An In atom (with a share of the trapped electrons; neighbours O at 2.10, 2.17, 2.31 and 2.33 Å; nearest metal Zn at 2.57 Å; 1.66 Å from the defect) at an O vacancy (charge 0; the missing O was bonded to 3 In and 1 Zn; nearest metals In at 1.7 Å, Zn at 1.7 Å, In at 2.3 Å, In at 2.6 Å and Ga at 3.6 Å) in amorphous InGaZnO4 was studied in r2SCAN ΔSCF (remark: not checked against measurements; a learned potential made the glass), where its In 3d core-level binding energy shift relative to the In average in the defect-free film equals -0.34 eV.